Ru(NH₃)(OH)(H₂O)₄²⁺ (aq), oct., spin mult. 2 | B3LYP-D4/C-PCM with no outer waters | Ru–N(NH3) distance: 2.069 Å | d(Ru–OH): 1.915 Å | shortest Ru–O(water) distance: 2.106 Å | length of the longest ruthenium–water bond: 2.125 Å